[optB88-vdW//rev-vdW-DF2] loss of one H atom from adsorbed CH3NH to the Mo(110) surface, leaving CH2NH* and H* (remark: not checked against measurements): reaction energy for separately adsorbed reactants and products = -0.50 eV
[HSE06-D3(BJ)//r2SCAN+rVV10] F/SiO2(0001) (α-quartz, F coverage 9.7 nm⁻²), etch step (*O)SiF3 + HF(g) + HF(g) → *OH + HF(g) + SiF4(g) (HF breaking the last Si-O back bond, with a second HF as the proton's relay; once the site has reacted with 1 HF), 1.44 nm² surface cell (remark: not checked against measurements): reaction energy from separated reactants to separated products = -0.09 eV, ΔE (separated reactants → adsorbed products) = -0.86 eV, total desorption energy of the two gaseous products = 0.77 eV
[rev-vdW-DF2//r2SCAN+rVV10] bare ruthenium(0001), reaction Ru(dmbd)(CO)3 → C9H9O3Ru* + H* (by C-H scission; Ru(dmbd)(CO)3 = tricarbonyl(2,3-dimethylbutadiene)ruthenium) at a full inhibitor layer of ethanol (bound by EtOH → C2H5O* + ½ H2; 5.7 per nm²), less one molecule per cell,, 1.57 nm² supercell (remark: not checked against measurements; the inhibitors move aside, over an unknown barrier): reaction energy with the products still adsorbed, referenced to the separated reactants = 0.74 eV
[rev-vdW-DF2] SiH2OC(CF3)(CHC(CF3)(O))* → hfac* + SiH2* on Cu(111), hfac: hexafluoroacetylacetonate (remark: not checked against measurements): reaction energy for separately adsorbed reactants and products = 0.60 eV